Relaxed structures from a DFT study of one Kr atom in amorphous ZrSiO4

They can include metastable forms, forms that only their symmetry keeps from distorting, and reference structures, such as a clean host or a free molecule. Many lattices were held, and may come from another functional. Learned potentials proposed many of the starting structures, and made any amorphous part.

A cell of the film with one added Kr (1 Kr, 72 O, 18 Si and 18 Zr atoms), relaxed in r2SCAN+rVV10:
109
Lattice="11.0825 0.2648 -0.0684 0.2659 10.9718 -0.0419 -0.0773 -0.031 11.6373" pbc="T T T"
Zr 0.292 10.768 0.017
O 0.832 8.04 0.335
O 4.572 3.561 0.773
O 9.807 4.025 0.826
O 1.289 5.114 0.778
Si 6.346 6.387 1.072
O 6.343 8.069 1.228
O 2.257 9.984 1.176
O 9.869 10.68 1.304
O 4.306 0.47 1.444
O 0.646 1.525 1.351
O 7.766 5.725 1.367
O 2.999 7.319 1.541
Zr 5.736 2.015 1.634
O 7.424 3.1 1.63
Zr 3.181 4.774 1.568
Si 1.798 8.421 1.56
Si 8.5 4.296 1.738
O 5.202 5.891 2.144
Si 3.425 10.67 2.14
O 2.304 3.198 2.421
Si 8.926 11.065 2.528
O 7.027 0.272 2.558
Si 1.401 1.921 2.77
O 0.987 8.646 2.92
O 3.738 9.332 3.067
O 9.243 1.439 3.246
O 2.35 0.643 3.264
O 9.046 4.596 3.252
Zr 4.341 7.364 3.264
O 5.098 2.634 3.377
O 2.99 5.683 3.526
O 9.834 7.205 3.647
O 0.537 4.892 3.733
O 8.959 9.84 3.689
Si 10.073 5.627 3.936
O 0.432 2.135 4.04
O 6.04 8.191 4.303
Zr 10.792 8.838 4.32
O 5.134 10.895 4.304
Si 10.185 1.654 4.532
Zr 6.984 10.16 4.463
Si 1.731 5.586 4.569
Zr 4.879 1.83 5.136
O 1.015 6.998 5.073
O 10.856 11.136 5.078
O 3.617 7.674 5.16
Zr 3.552 9.83 5.2
O 6.865 1.056 5.444
O 9.963 5.441 5.544
O 9.425 2.454 5.681
O 5.16 5.463 5.663
O 1.661 9.327 5.723
O 3.092 2.853 5.893
O 2.28 5.242 6.064
Zr 5.613 7.262 6.212
O 8.08 7.115 6.416
O 10.132 8.885 6.421
O 3.561 0.557 6.454
O 7.637 4.553 6.487
O 7.437 9.518 6.452
Si 8.781 5.625 6.583
O 4.813 9.188 6.622
Zr 7.694 2.576 6.668
O 5.596 2.958 6.675
Zr 2.037 7.333 6.841
Zr 4.09 4.437 6.993
Si 8.639 8.584 6.988
Si 2.69 1.789 7.114
Zr 0.4 10.504 7.094
O 1.203 1.198 7.288
O 3.753 6.648 7.628
O 9.497 5.633 8.023
O 1.586 9.041 8.149
O 6.041 7.478 8.198
O 9.784 0.313 8.308
O 8.636 2.537 8.397
O 3.289 2.6 8.39
O 0.977 6.36 8.358
Zr 5.687 9.546 8.412
O 8.621 8.636 8.599
O 6.38 0.239 8.919
Si 10.712 6.012 8.931
O 4.775 4.677 8.952
O 3.883 10.071 8.982
Si 9.309 1.453 9.374
Si 2.518 9.381 9.473
Zr 4.654 6.651 9.684
O 0.208 4.665 10.05
O 10.308 7.209 10.009
Kr 7.785 4.54 10.144
O 2.859 7.869 10.089
Si 9.331 8.542 10.071
Zr 3.994 3.281 10.35
O 5.572 8.584 10.34
Si 6.633 0.723 10.439
O 10.568 1.815 10.408
O 10.169 9.835 10.418
O 1.682 10.403 10.351
O 8.187 1.137 10.515
O 5.591 1.879 10.889
O 3.23 5.397 10.881
Zr 1.436 6.408 10.919
O 2.236 2.845 11.032
O 8.126 8.262 11.106
O 5.74 6.092 11.232
Si 6.672 8.873 11.498
O 6.76 10.496 11.521
Zr 0.341 3.228 11.613

A cell of the film with one added Kr (1 Kr, 72 O, 18 Si and 18 Zr atoms), relaxed in r2SCAN+rVV10:
109
Lattice="11.0825 0.2648 -0.0684 0.2659 10.9718 -0.0419 -0.0773 -0.031 11.6373" pbc="T T T"
Zr 0.411 3.342 0
Zr 0.292 10.812 0.007
O 0.719 8.254 0.402
O 4.698 3.489 0.79
O 9.776 4.092 0.765
O 1.248 5.131 0.933
Si 6.341 6.287 0.929
O 6.314 7.967 1.127
O 2.227 10.132 1.185
O 9.886 10.706 1.29
O 0.637 1.622 1.399
O 7.736 5.68 1.391
O 4.317 0.508 1.454
Zr 3.215 4.629 1.51
O 2.873 7.454 1.467
Si 1.73 8.6 1.605
Zr 5.811 1.976 1.683
O 7.5 3.046 1.659
Si 8.514 4.289 1.758
O 5.114 5.873 1.95
Si 3.429 10.737 2.159
Si 8.962 11.045 2.539
O 7.059 0.238 2.559
O 2.375 3.169 2.573
Si 1.392 1.937 2.842
O 0.962 8.815 2.981
O 3.728 9.353 3.019
Zr 4.327 7.377 3.116
O 2.352 0.65 3.327
O 9.261 1.405 3.29
O 9.067 4.576 3.273
O 5.174 2.595 3.431
O 2.975 5.713 3.379
O 9.837 7.173 3.699
O 8.986 9.812 3.685
O 0.516 4.836 3.782
Si 10.067 5.596 4.019
O 0.421 2.118 4.118
O 6.061 8.174 4.23
O 5.155 10.856 4.279
Zr 10.786 8.806 4.369
Zr 6.989 10.123 4.434
Si 1.77 5.572 4.477
Si 10.17 1.629 4.596
O 1.055 6.973 5.001
O 3.648 7.626 5.023
Zr 4.967 1.776 5.191
Zr 3.533 9.784 5.176
O 10.857 11.127 5.159
O 6.893 1 5.503
O 9.932 5.446 5.636
O 9.379 2.43 5.727
O 5.208 5.405 5.667
O 1.66 9.267 5.731
O 2.398 5.194 5.921
Zr 5.634 7.238 6.136
O 3.156 2.696 6.159
O 8.054 7.086 6.44
O 10.043 8.914 6.43
O 3.865 0.416 6.531
O 7.305 9.437 6.462
O 7.657 4.516 6.581
O 4.66 9.011 6.637
O 5.647 2.933 6.738
Si 8.771 5.616 6.717
Zr 7.706 2.553 6.806
Zr 2.068 7.288 6.785
Zr 4.12 4.418 6.968
Si 8.565 8.566 7.001
Zr 0.355 10.412 7.162
Si 2.928 1.51 7.316
O 1.493 0.78 7.376
Kr 0.436 3.356 7.557
O 3.724 6.528 7.651
O 0.777 6.357 7.979
O 6.001 7.434 8.146
O 9.752 0.566 8.239
O 9.365 5.711 8.226
O 1.53 8.941 8.165
Zr 5.653 9.496 8.365
O 8.526 2.763 8.62
O 8.587 8.676 8.606
O 3.438 2.161 8.696
O 6.403 0.161 8.929
Si 10.736 6.13 8.928
O 4.657 4.576 8.99
O 3.855 9.992 8.973
Si 9.284 1.59 9.428
Si 2.475 9.334 9.459
Zr 4.622 6.588 9.683
O 10.464 7.4 9.957
Si 9.366 8.63 10.049
O 0.337 4.902 10.126
O 2.812 7.835 10.097
O 5.598 8.516 10.291
O 10.138 9.978 10.335
O 1.658 10.392 10.321
Si 6.668 0.651 10.445
O 10.581 1.91 10.431
Zr 4.079 3.154 10.392
O 8.207 1.111 10.552
O 5.646 1.809 10.913
O 5.954 5.931 11.032
O 3.278 5.512 11.064
O 8.197 8.259 11.103
Zr 1.449 6.51 11.194
O 2.308 3.026 11.264
Si 6.702 8.809 11.446
O 6.772 10.426 11.522

A cell of the film with one added Kr (1 Kr, 72 O, 18 Si and 18 Zr atoms), relaxed in r2SCAN+rVV10:
109
Lattice="11.0825 0.2648 -0.0684 0.2659 10.9718 -0.0419 -0.0773 -0.031 11.6373" pbc="T T T"
Zr 11.275 10.989 -0.061
O 0.675 8.227 0.459
O 9.762 4.145 0.639
O 4.662 3.572 0.804
Si 6.317 6.396 0.908
O 1.218 5.072 0.967
O 6.28 8.075 1.067
O 2.305 10.104 1.136
O 7.719 5.747 1.323
O 9.791 10.785 1.291
O 0.619 1.616 1.378
O 2.844 7.413 1.55
O 4.306 0.598 1.567
O 7.516 3.104 1.602
Zr 3.199 4.693 1.579
Si 1.747 8.603 1.61
Zr 5.824 2.066 1.691
Si 8.523 4.355 1.657
O 5.122 5.965 1.964
Si 3.421 10.757 2.21
Si 8.87 11.112 2.548
O 6.978 0.336 2.583
O 2.383 3.163 2.565
Si 1.363 1.953 2.829
O 0.965 8.935 2.963
O 3.711 9.376 3.087
O 9.117 4.584 3.17
Zr 4.338 7.416 3.195
O 2.255 0.642 3.322
O 9.185 1.449 3.328
O 5.257 2.79 3.436
O 3.065 5.716 3.485
O 9.819 7.14 3.646
O 8.897 9.838 3.63
O 0.576 4.899 3.731
Si 10.106 5.57 3.962
O 0.366 2.17 4.081
O 6.117 8.148 4.066
Zr 10.679 8.822 4.226
O 5.033 11.062 4.249
Si 1.785 5.631 4.5
Zr 6.894 10.208 4.485
Si 10.156 1.639 4.595
O 1.133 7.094 4.905
O 10.864 11.101 5.072
Zr 4.91 1.942 5.152
O 3.79 7.764 5.223
Zr 3.621 9.864 5.252
O 6.822 1.053 5.523
O 10.013 5.372 5.581
O 9.419 2.362 5.811
O 3.1 2.757 5.937
O 5.197 5.575 5.852
O 2.321 5.248 5.971
Zr 5.923 7.338 6.035
O 1.829 9.395 5.955
O 5.349 9.431 6.229
O 7.75 9.433 6.173
O 10.291 8.776 6.287
O 7.676 4.48 6.393
O 8.172 7.009 6.447
Si 8.845 5.495 6.662
O 3.797 0.513 6.803
Zr 7.661 2.551 6.785
O 5.594 3.012 6.75
Zr 1.915 7.314 6.826
Si 8.814 8.499 6.873
Zr 4.029 4.495 7.073
Zr 0.366 10.498 7.085
Si 2.781 1.754 7.226
O 1.315 1.093 7.359
O 0.583 6.241 7.868
O 3.4 6.445 7.882
O 5.77 7.671 8.029
O 9.733 0.464 8.238
O 9.341 5.443 8.209
O 0.964 8.773 8.231
Zr 5.33 9.692 8.248
O 3.251 2.74 8.445
O 3.39 9.341 8.407
O 8.789 8.59 8.459
O 8.518 2.703 8.585
Si 10.671 5.99 8.911
O 6.273 0.172 8.959
O 4.811 4.726 9.013
Si 9.292 1.534 9.379
Si 2.086 9.09 9.356
Zr 4.486 6.714 9.675
O 10.349 7.216 10.02
Si 9.31 8.526 9.987
O 0.364 4.786 10.061
O 2.556 7.749 10.167
O 5.368 8.694 10.248
O 1.49 10.267 10.229
Kr 3.554 0.496 10.419
Si 6.663 0.733 10.439
O 10.586 1.84 10.396
Zr 4.097 3.4 10.414
O 10.062 9.841 10.419
O 8.24 1.02 10.499
O 5.823 2.038 10.912
O 7.99 8.259 10.872
O 5.86 6.074 11.02
O 3.235 5.486 11.059
O 2.299 3.055 11.202
Zr 1.3 6.428 11.232
Si 6.566 8.896 11.346
O 6.699 10.507 11.511
Zr 0.338 3.22 11.594

A cell of the film with one added Kr (1 Kr, 72 O, 18 Si and 18 Zr atoms), relaxed in r2SCAN+rVV10:
109
Lattice="11.027 0.1144 0.3811 0.112 11.259 0.0168 0.3667 0.0094 11.611" pbc="T T T"
Zr 6.844 9.532 0.322
Zr 1.804 8.168 0.536
Si 8.849 4.544 0.755
O 6.312 1.72 0.918
O 3.097 1.865 0.869
Zr 9.814 7.79 0.851
Zr 10.138 1.758 1.008
O 2.221 4.17 1.014
O 3.663 7.165 1.066
O 4.959 9.986 1.134
O 7.409 4.832 1.419
O 0.635 6.532 1.473
Zr 3.411 11.045 1.458
O 7.902 8.37 1.58
O 10.072 3.924 1.732
O 0.118 0.298 1.806
O 11.112 9.069 2.003
O 7.2 10.713 2.09
Si 7.042 1.06 2.173
O 2.668 9.365 2.229
Zr 0.601 4.818 2.368
O 8.581 1.571 2.48
O 5.129 4.27 2.468
Zr 3.461 3.244 2.62
Si 6.4 5.279 2.607
O 5.878 6.814 2.656
Zr 4.34 8.164 2.805
O 4.069 1.107 2.95
Si 10.969 10.295 3.034
O 1.346 2.839 3.082
O 2.502 5.04 3.428
O 9.393 10.24 3.493
O 8.935 7.296 3.597
Zr 7.653 8.96 3.63
O 6.51 1.421 3.722
O 7.36 5.085 3.941
O 5.487 9.401 3.851
O 0.759 10.056 4.063
Si 4.957 1.386 4.288
O 10.111 5.049 4.294
O 3.304 7.434 4.284
Si 8.684 5.926 4.395
Zr 8.716 0.736 4.535
Si 0.901 2.202 4.535
O 10.476 1.64 4.693
O 4.442 2.879 4.677
Si 2.766 5.987 4.731
O 2.152 1.262 4.96
O 7.458 10.489 5.201
O 1.255 6.165 5.364
O 6.964 8.001 5.357
O 4.727 0.39 5.509
Si 0.281 9.989 5.628
O 0.78 3.378 5.651
O 3.82 5.322 5.732
O 8.644 6.031 6.03
Zr 5.679 9.625 5.956
O 0.282 8.469 6.141
O 9.805 10.691 6.071
O 8.134 1.487 6.282
Zr 10.409 4.841 6.491
Zr 2.809 0.369 6.603
O 1.14 10.889 6.636
Zr 4.654 3.82 6.663
Si 0.94 7.123 6.707
O 3.707 9.788 6.687
O 6.569 3.41 6.89
Zr 7.381 7.264 7.277
Si 7.916 2.67 7.374
O 5.478 8.079 7.428
O 9.178 3.655 7.454
O 2.325 7.24 7.469
O 3.601 2.228 7.569
Zr 8.446 10.87 7.582
O 6.33 10.885 7.706
O 10.825 6.307 7.756
O 8.223 8.897 7.823
O 4.742 4.71 8.417
Zr 3.621 8.449 8.383
O 7.892 1.664 8.673
O 6.995 6.002 8.788
O 1.996 9.538 8.918
O 9.822 10.872 8.973
O 2.512 0.732 9.195
Si 3.663 1.898 9.176
Si 5.787 10.987 9.246
O 5.119 1.271 9.542
Si 5.93 5.011 9.492
O 4.629 9.955 9.459
Kr 1.206 5.108 9.71
O 6.638 3.662 10.027
Si 1.977 10.674 10.008
O 3.337 3.087 10.187
O 3.564 7.645 10.347
O 7.039 10.963 10.308
Si 9.977 10.748 10.542
O 0.479 11.035 10.551
Zr 7.482 2.049 10.67
O 5.238 5.624 10.833
O 0.708 8.014 10.894
Si 4.833 7.116 11.238
O 6.167 8.026 11.2
O 9.335 9.405 11.193
O 9.161 0.736 11.369
O 1.095 2.334 11.352
O 9.069 3.213 11.435
O 2.708 10.313 11.426
Si 2.558 2.915 11.603
O 9.712 5.975 11.817

A cell of the film with one added Kr (1 Kr, 72 O, 18 Si and 18 Zr atoms), relaxed in r2SCAN+rVV10:
109
Lattice="11.027 0.1144 0.3811 0.112 11.259 0.0168 0.3667 0.0094 11.611" pbc="T T T"
Zr 6.859 9.532 0.313
Zr 1.814 8.158 0.531
Si 8.858 4.541 0.758
Zr 9.83 7.765 0.812
O 6.312 1.716 0.923
O 3.152 1.887 0.858
Zr 10.134 1.744 1.036
O 2.238 4.195 1.014
O 3.679 7.165 1.071
O 4.965 9.988 1.123
O 7.429 4.884 1.419
O 0.64 6.522 1.472
Zr 3.423 11.049 1.45
O 7.923 8.361 1.556
O 0.106 0.275 1.816
O 10.061 3.916 1.753
O 11.11 9.055 1.981
O 7.197 10.701 2.091
Si 7.035 1.05 2.178
O 2.671 9.372 2.225
Zr 0.6 4.811 2.373
O 8.575 1.557 2.49
O 5.14 4.303 2.472
Zr 3.48 3.26 2.625
Si 6.417 5.306 2.617
O 5.903 6.847 2.678
Zr 4.329 8.169 2.816
O 4.065 1.108 2.95
O 1.355 2.819 3.049
Si 10.962 10.264 3.033
O 2.486 5.033 3.452
O 9.386 10.212 3.49
O 8.932 7.3 3.596
Zr 7.639 8.942 3.619
O 6.502 1.411 3.724
O 5.468 9.41 3.856
O 7.372 5.092 3.951
O 0.749 10.021 4.064
Si 4.95 1.386 4.29
O 10.125 5.067 4.302
O 3.279 7.436 4.282
Si 8.697 5.935 4.404
Zr 8.72 0.711 4.532
Si 0.902 2.197 4.509
O 10.48 1.621 4.684
O 4.435 2.885 4.666
Si 2.752 5.992 4.748
O 2.153 1.265 4.955
O 7.453 10.47 5.19
O 1.256 6.166 5.414
O 6.946 7.993 5.357
O 4.722 0.398 5.517
O 0.778 3.394 5.597
Si 0.281 9.982 5.635
O 3.827 5.339 5.734
O 8.669 6.064 6.035
Zr 5.674 9.627 5.958
O 9.799 10.67 6.072
O 0.314 8.477 6.183
O 8.109 1.452 6.272
Zr 10.426 4.856 6.505
Zr 2.801 0.372 6.602
O 1.127 10.911 6.628
Zr 4.628 3.821 6.663
O 3.696 9.786 6.683
Si 0.943 7.123 6.764
O 6.527 3.371 6.867
Si 7.887 2.654 7.34
O 9.123 3.662 7.346
Zr 7.38 7.266 7.276
O 5.476 8.089 7.439
O 2.328 7.212 7.529
O 3.572 2.235 7.57
Zr 8.441 10.868 7.586
O 6.323 10.898 7.71
O 10.811 6.327 7.799
O 8.215 8.899 7.832
O 4.744 4.693 8.423
Zr 3.621 8.459 8.391
O 7.897 1.683 8.666
Kr 0.546 3.657 8.834
O 6.995 5.991 8.776
O 1.995 9.556 8.913
O 9.822 10.89 8.972
O 2.504 0.75 9.217
Si 3.642 1.926 9.18
Si 5.775 11.012 9.247
O 5.102 1.299 9.543
Si 5.933 5.007 9.493
O 4.619 9.979 9.464
O 6.643 3.664 10.041
Si 1.978 10.683 10.013
O 3.287 3.129 10.175
O 7.03 10.985 10.307
O 3.574 7.657 10.356
Si 9.981 10.751 10.54
O 0.479 11.043 10.554
Zr 7.481 2.044 10.671
O 5.245 5.63 10.83
O 0.735 7.979 10.873
Si 4.845 7.122 11.24
O 6.18 8.03 11.191
O 9.348 9.394 11.167
O 9.157 0.724 11.381
O 1.114 2.328 11.432
O 2.705 10.314 11.43
O 9.062 3.199 11.457
Si 2.578 2.927 11.624
O 9.768 5.935 11.771

A cell of the film with one added Kr (1 Kr, 72 O, 18 Si and 18 Zr atoms), relaxed in r2SCAN+rVV10:
109
Lattice="11.027 0.1144 0.3811 0.112 11.259 0.0168 0.3667 0.0094 11.611" pbc="T T T"
O 5.187 10.634 0.396
Si 8.768 4.417 0.779
O 5.335 8.065 0.849
O 3.186 1.994 0.85
Zr 9.885 7.536 0.888
Zr 10.072 1.626 1.001
O 6.324 1.728 1.001
O 1.923 4.033 1.092
Kr 2.887 6.37 1.087
Zr 3.696 11.202 1.315
O 0.287 8.947 1.46
O 7.397 4.743 1.57
O 8.004 8.314 1.56
O 9.964 3.734 1.759
O 3.046 9.325 1.762
O 7.102 10.611 2.142
O 11.05 0.346 2.227
Si 7.012 0.967 2.217
O 10.953 6.381 2.194
O 8.569 1.411 2.519
O 5.035 4.209 2.5
Zr 0.364 4.592 2.539
Zr 3.358 3.184 2.685
Si 6.359 5.13 2.756
Zr 4.416 8.083 2.78
O 5.846 6.652 2.926
O 4.064 1.116 2.99
Si 10.997 10.164 2.994
O 1.306 2.653 3.142
O 2.351 4.9 3.538
O 9.427 10.038 3.474
Zr 7.648 8.837 3.604
O 8.757 7.134 3.727
O 6.501 1.379 3.764
O 5.425 9.355 3.834
O 0.777 9.911 4.048
O 7.269 4.881 4.121
O 3.118 7.373 4.094
Si 4.96 1.388 4.331
Zr 8.736 0.596 4.537
O 9.964 4.858 4.469
Si 0.865 2.105 4.616
Si 8.567 5.779 4.552
O 4.412 2.864 4.734
Si 2.701 5.96 4.729
O 10.457 1.537 4.778
O 2.128 1.182 5.028
O 7.454 10.402 5.15
O 6.876 7.96 5.436
O 4.703 0.348 5.511
O 1.271 6.099 5.532
Si 0.291 9.873 5.633
O 0.765 3.313 5.697
O 3.866 5.42 5.697
Zr 5.691 9.597 5.961
O 9.829 10.621 6.093
O 8.632 6.004 6.17
O 8.115 1.421 6.263
Zr 2.831 0.344 6.628
Zr 4.696 3.915 6.65
Zr 10.423 4.794 6.613
O 11.251 8.474 6.565
O 3.689 9.72 6.669
O 1.21 10.707 6.666
O 6.582 3.41 6.832
Si 0.92 7.073 6.852
Si 7.901 2.634 7.33
Zr 7.408 7.285 7.36
O 3.617 2.327 7.498
O 9.194 3.567 7.456
O 5.467 8.062 7.536
O 6.315 10.904 7.628
Zr 8.445 10.883 7.623
O 2.267 7.334 7.655
O 8.296 8.924 7.803
O 10.878 6.209 7.945
Zr 3.68 8.521 8.376
O 4.774 4.715 8.472
O 7.83 1.714 8.667
O 7.147 5.81 8.676
O 2.399 0.863 8.967
O 9.875 10.956 8.964
Si 3.624 2.032 9.101
Si 5.77 11.089 9.168
O 4.464 10.218 9.259
O 5.063 1.374 9.505
Si 6.013 5.019 9.499
O 1.981 9.491 9.463
Si 1.901 11 10.009
O 7.119 11.035 10.088
O 3.159 3.147 10.153
O 6.53 3.66 10.189
O 6.668 8.352 10.23
O 3.939 7.951 10.447
Si 9.914 10.722 10.527
Zr 7.376 1.987 10.694
O 5.524 5.949 10.752
Si 5.471 7.546 10.94
O 0.856 7.557 10.958
O 11.407 11.258 10.966
O 9.43 9.307 11.112
O 1.054 2.195 11.316
O 9.012 0.591 11.437
O 2.692 10.887 11.415
O 8.987 3.091 11.453
Si 2.457 2.873 11.61
Zr 2.231 8.717 11.566
O 9.609 5.805 11.735
Zr 7.312 9.508 11.822

A cell of the film (72 O, 18 Si and 18 Zr atoms), relaxed in r2SCAN+rVV10:
108
Lattice="11.027 0.1144 0.3811 0.112 11.259 0.0168 0.3667 0.0094 11.611" pbc="T T T"
O 5.093 10.577 0.556
Si 8.773 4.493 0.789
O 3.148 2.014 0.866
Zr 9.826 7.611 0.901
O 5.171 7.915 0.923
O 6.31 1.734 0.98
Zr 10.081 1.725 1.024
O 2.13 4.247 1.024
O 0.21 9.014 1.421
Zr 3.564 11.168 1.39
O 7.396 4.847 1.552
O 7.879 8.283 1.566
O 9.977 3.841 1.776
O 2.948 9.217 1.769
O 11.055 6.515 2.142
O 7.118 10.627 2.132
O 11.054 0.4 2.227
Si 7 0.982 2.2
Zr 0.475 4.724 2.447
O 8.55 1.46 2.51
O 5.117 4.199 2.544
Zr 3.405 3.258 2.642
Si 6.404 5.165 2.792
Zr 4.362 8.045 2.831
O 4.044 1.145 2.974
O 5.832 6.655 3.047
Si 10.96 10.212 2.974
O 1.327 2.754 3.102
O 2.422 5.011 3.476
O 9.392 10.085 3.461
Zr 7.611 8.861 3.603
O 8.801 7.194 3.695
O 6.481 1.384 3.751
O 5.379 9.365 3.82
O 0.747 9.922 4.02
O 7.383 4.895 4.101
O 3.08 7.445 4.205
Si 4.937 1.394 4.315
O 10.086 4.955 4.434
Zr 8.714 0.631 4.525
Si 0.858 2.143 4.549
Si 8.662 5.828 4.517
O 10.433 1.595 4.721
O 4.399 2.865 4.742
Si 2.713 5.986 4.753
O 2.085 1.158 4.944
O 7.42 10.421 5.158
O 6.867 7.979 5.419
O 4.673 0.342 5.49
O 1.281 6.071 5.556
O 0.787 3.3 5.69
O 3.884 5.42 5.694
Zr 5.667 9.608 5.971
Si 11.298 9.983 5.988
O 8.681 6.037 6.14
O 9.814 10.633 6.075
O 8.1 1.421 6.265
O 11.238 8.464 6.531
Zr 2.786 0.377 6.582
Zr 4.681 3.9 6.648
Zr 10.452 4.794 6.593
O 1.188 10.702 6.641
O 3.692 9.779 6.775
O 6.567 3.397 6.862
Si 0.915 7.079 6.851
Si 7.9 2.63 7.341
Zr 7.396 7.268 7.324
O 9.187 3.576 7.426
O 3.586 2.312 7.49
O 5.448 8.051 7.512
O 2.262 7.366 7.643
Zr 8.432 10.873 7.61
O 6.294 10.877 7.678
O 8.251 8.912 7.809
O 10.879 6.207 7.943
Zr 3.69 8.501 8.42
O 4.742 4.721 8.456
O 7.852 1.681 8.667
O 7.098 5.839 8.678
O 2.405 0.824 8.97
O 9.827 10.9 8.983
Si 3.609 2.005 9.093
Si 5.756 11.05 9.222
O 4.51 10.107 9.41
O 5.034 1.333 9.494
Si 5.983 5.001 9.484
O 1.979 9.466 9.473
Si 1.892 10.972 10.013
O 3.168 3.143 10.124
O 6.541 3.631 10.111
O 7.073 11.029 10.19
O 6.519 8.287 10.32
O 3.797 7.772 10.538
Si 9.891 10.765 10.56
Zr 7.402 2.001 10.7
O 5.472 5.839 10.788
O 0.745 7.607 10.915
O 11.403 11.309 10.934
Si 5.346 7.419 11.019
O 9.363 9.385 11.205
O 9.049 0.696 11.423
O 1.063 2.351 11.399
O 2.65 10.851 11.435
O 8.981 3.159 11.48
Si 2.508 2.987 11.613
Zr 2.171 8.665 11.571
O 9.616 5.873 11.733
Zr 7.2 9.468 11.851

A cell of the film with one added Kr (1 Kr, 72 O, 18 Si and 18 Zr atoms), relaxed in r2SCAN+rVV10:
109
Lattice="10.8465 -0.001 -0.0939 0.0028 11.5066 -0.1715 -0.0939 -0.1767 11.2405" pbc="T T T"
Zr 10.592 0.573 0.024
Si 5.466 2.23 0.19
O 9.014 3.365 0.181
Si 2.302 7.477 0.328
O 9.226 8.37 0.348
O 6.576 1.103 0.498
O 6.258 6.476 0.475
O 3.611 6.661 0.762
O 7.801 10.389 0.894
O 9.011 5.758 0.991
O 9.127 1.049 1.324
Si 5.076 7.044 1.384
Si 7.645 0.449 1.523
Zr 2.891 1.219 1.504
O 1.349 7.974 1.53
O 5.117 8.658 1.502
O 4.856 2.76 1.605
O 1.98 2.986 1.567
Si 8.873 4.194 1.582
Si 8.739 9.29 1.629
Zr 0.126 6.15 1.795
O 3.578 10.854 1.829
O 0.755 0.727 1.99
O 7.442 3.92 2.221
O 10.345 4.185 2.332
O 10.044 10.102 2.278
Si 4.286 9.594 2.56
O 8.004 8.416 2.731
O 5.105 6.245 2.824
O 10.377 7.403 3.014
Si 0.032 11.4 2.998
O 7.245 0.497 3.078
Zr 5.541 4.053 3.071
O 1.611 5.694 3.09
O 3.271 8.481 3.285
Zr 1.638 3.621 3.378
Zr 1.125 8.694 3.522
O 1.296 10.633 3.642
O 5.27 10.132 3.701
O 2.806 1.842 3.838
O 3.584 4.4 3.784
O 10.011 0.793 4.106
O 5.357 2.044 4.164
Zr 3.391 6.442 4.177
O 8.54 5.695 4.271
Zr 8.872 7.649 4.417
Zr 6.125 0.149 4.696
O 8.595 3.039 4.71
O 6.318 4.413 4.81
Si 3.941 1.987 4.998
O 10.467 8.994 4.965
Si 7.891 4.478 5.108
O 1.738 7.504 5.1
Si 9.106 1.592 5.172
O 0.782 3.129 5.168
O 7.595 8.826 5.346
O 7.909 0.668 5.814
O 4.264 0.643 5.89
O 4.029 6.525 5.997
O 3.894 3.208 6.067
Kr 1.188 11.182 6.27
O 9.819 6.959 6.441
O 5.941 10.507 6.399
O 9.916 1.801 6.617
Zr 0.529 8.194 6.638
Si 0.38 2.911 6.708
O 8.034 4.794 6.681
Si 7.027 9.34 6.718
O 10.666 4.271 7.23
Si 4.43 3.44 7.578
O 6.344 8.144 7.552
O 1.455 2.252 7.687
O 2.336 8.526 7.736
O 8.182 10.025 7.687
O 6.053 3.533 7.799
Zr 9.335 5.608 7.835
Zr 4.696 0.05 7.95
Zr 3.423 6.685 7.879
Zr 8.292 0.639 8.038
O 3.787 4.755 8.188
O -0.059 9.292 8.298
O 4.046 2.07 8.386
O 6.484 0.889 8.465
O 1.417 6.12 8.533
O 2.782 11.352 8.564
O 8.386 2.791 8.961
Si 5.74 8.513 9.045
O 5.056 9.965 8.972
Si 6.905 3.648 9.154
O 9.189 7.213 9.184
O 4.694 7.31 9.273
Zr 1.724 9.796 9.305
O 7.588 5.117 9.393
Zr 2.268 1.863 9.484
Zr 9.201 9.266 9.543
O 10.343 4.629 9.72
Si 1.136 5.085 9.737
O 9.023 -0.071 9.767
O 10.745 1.999 9.908
Si 9.647 3.158 10.011
O 2.018 3.804 10.014
O 7.053 8.477 10.019
O 6.05 3.165 10.441
O 2.479 8.446 10.515
O 0.028 9.979 10.671
Zr 7.848 6.673 10.781
O 3.964 1.417 10.9
O 1.704 0.462 10.968
O 1.152 6.063 11.103
